Calculated properties

1. In2LaMg2YZn4 (C222): r²SCAN mean density of states in a window of roughly ±0.4 eV centred on E_F 0.478 states/eV per atom, maximum zone-centre vibrational frequency of the computational cell 263.6 cm⁻¹, mixing enthalpy with respect to I-4m2 MgLaZn2In and I-4m2 MgYZn2In 3.052 meV/atom
2. AlGa4N2P2Sb (Imm2): WC mean density of states in a window of roughly ±0.4 eV centred on E_F 0.091 states/eV per atom
3. HfInN2 (P4/mmm): HSE06 mean density of states in a window of roughly ±0.4 eV centred on E_F 0.226 states/eV per atom, maximum zone-centre vibrational frequency of the computational cell 513.3 cm⁻¹, mixing enthalpy with respect to Fm-3m HfN and Fm-3m InN 197.8 meV/atom
4. Pt2RhZn (C2/m): HSEsol mean density of states in a window of roughly ±0.4 eV centred on E_F 0.506 states/eV per atom
5. Ag2InY3 (P4/mmm): SOGGA mean density of states in a window of roughly ±0.4 eV centred on E_F 0.825 states/eV per atom
6. Au6In3Nb2Ta (Cmmm): LDA mean density of states in a window of roughly ±0.4 eV centred on E_F 0.466 states/eV per atom
7. IrSn2 (Fm-3m): PBEsol mean density of states in a window of roughly ±0.4 eV centred on E_F 0.446 states/eV per atom
8. AgPd (Fddd): vdW-DF3-opt1 mean density of states in a window of roughly ±0.4 eV centred on E_F 0.578 states/eV per atom